First-principles data

At the r2SCAN+D4 level, the (100) surface of Ba2Si3O8 (space group P21/c) (12.4 Å film) shows an electron affinity of 1.02 eV.

At the DFT (PBEsol) level, Rb$_{5}$H$_{3}$Cl$_{2}$ (100) (space group C2/m, monoclinic) (18.7 Å film) shows a surface energy of 0.24 J/m2.

According to vdW-DF-C09, the (010) surface of NaO (space group Immm) (12.1 Å film) has a surface energy of 0.66 J/m2.

At the DFT (r2SCAN) level, a phosphorus-on-tellurium substitution in Hf$_{6}$NiTe$_{2}$ (space group P31m, trigonal) (1 in 6) shows a density of states within about 0.4 eV of the Fermi level of 0.560 states/eV per atom.

At the DFT (LDA) level, a magnesium-on-germanium substitution in tetragonal copper cadmium germanium selenide (1 in 5) shows a calculated gap between filled and empty levels of 0.000 eV.

At the DFT (PBEsol) level, Ni$_{6}$Au$_{2}$SnPb$_{11}$ (space group Pm, monoclinic) shows a volume of 21.9 Å³/atom.

According to HISS, Hf$_{2}$Zr$_{4}$Nb$_{2}$CN$_{7}$ (space group C2/m, monoclinic) (middle pair) has a density of states within about 0.4 eV of the Fermi level of 0.287 states/eV per atom.

At the r2SCAN+D3(BJ)-ATM+SOC level, TaRu$_{5}$Si$_{4}$ (space group P4/mmm, tetragonal) (remark: doubtful: it includes the strain energy of another functional's geometry) shows a formation energy of -0.65 eV/atom.

According to BEEF-vdW, a neutral La vacancy in La3FeAl3Si2 (space group P31m) (27-atom cell) has a density of states within about 0.4 eV of the Fermi level of 0.658 states/eV per atom, a spin polarisation near the Fermi level of -25.25 %, a net spin moment of the cell of 3.716 μB and a largest spin moment on one atom of 1.973 μB.

At the MACE-MPA-0 (machine-learned potential) level, a neutral aluminum-on-calcium antisite defect in Ca$_{2}$PdAl$_{3}$ (space group R-3m, rhombohedral) (24-atom cell, from the pure elements) shows a formation energy of 1.23 eV.

According to mBEEF, a tin-on-aluminum substitution (15-fold site) in Ir$_{2}$Al$_{8}$Ge (space group C2/m, monoclinic) (12.5% Sn) has a density of states within about 0.4 eV of the Fermi level of 0.207 states/eV per atom.

According to DFT (r2SCAN), a neutral vacancy on the scandium sublattice (13-fold site) in Sc$_{4}$CSe$_{3}$ (space group Cmmm, orthorhombic) (32-atom cell, from the pure elements) has a formation energy of 3.06 eV.

According to DFT (PBEsol), a slab model of the (101) surface of CaCl$_{2}$ (calcium chloride) (about 14 Å thick, with I for the outermost Cl) has an ionization potential of 6.46 eV.

At the AM05 level, ordered ZrIn$_{0.5}$Al$_{0.5}$ (space group Pmmm, orthorhombic) shows a density of states within about 0.2 eV of the Fermi level of 0.744 states/eV per atom, a mean Fermi velocity of 4.001 10⁵ m/s, a shear modulus (Hill average) of 53.57 GPa, a Young's modulus (Hill average) of 137.7 GPa, a Poisson's ratio (Hill average) of 0.285 and a longitudinal speed of sound in a polycrystal of 5.164 km/s.

At the hybrid DFT (HSE06) level, WRu$_{12}$ (001) (space group Im-3, cubic) (7.1 Å film) shows a density of states within about 0.2 eV of the Fermi level of 0.890 states/eV per atom.

According to DFT (r2SCAN), a manganese-on-boron substitution in Mg$_{3}$BN$_{3}$ (magnesium boron nitride) (space group P6$_{3}$/mmc, hexagonal) (1 in 6) has a net spin moment of the cell of 4 μB and a largest spin moment on one atom of 3.107 μB.

At the r2SCAN+SOC level, the (110) surface of CaLa5 (space group P4/mmm) (10.3 Å film) shows a density of states within about 0.2 eV of the Fermi level of 1.675 states/eV per atom.

At the DFT (PBEsol) level, a europium-on-lanthanum substitution (site 1 of 2) in triclinic La$_{2}$W$_{2}$O$_{9}$ (1 in 4) shows a substitution energy of 2.05 eV.

According to hybrid DFT (HSE06), Rb$_{12}$In$_{11}$GeAs$_{12}$ (space group Cm, monoclinic) has a calculated widest gap near the Fermi level of 0.446 eV and a calculated gap between filled and empty levels of 0.000 eV.

According to DFT (PBEsol), SrIr$_{2}$As$_{2}$ (100) (space group I4/mmm, tetragonal) (8.1 Å film) has a surface energy of 1.02 J/m2.

At the DFT (PBEsol) level, Fr$_{2}$NaFeCl$_{6}$ (110) (space group Fm-3m, cubic) (11.0 Å film) shows a magnetic moment of 0.50 μB/atom.

According to hybrid DFT (HSE06), a neutral La vacancy (next to 5 P and 1 Sb) in La5P4Sb (space group C2/m) (30-atom cell, from the pure elements) (remark: doubtful: it includes the strain energy of another functional's geometry) has a formation energy of 7.80 eV.

At the hybrid DFT (HSE06) level, Cd substituting for Al in LuAlB2O6 (space group R-3) (1 in 4) shows a calculated widest gap near the Fermi level of 6.356 eV, a calculated gap between filled and empty levels of 0.000 eV, a net spin moment of the cell of 1 μB and a largest spin moment on one atom of 0.105 μB.

At the hybrid DFT (HSE06) level, ordered HfAl$_{0.5}$Ga$_{2.5}$ (space group Cmmm, orthorhombic) (remark: doubtful: it includes the strain energy of another functional's geometry) shows a formation energy of -0.42 eV/atom.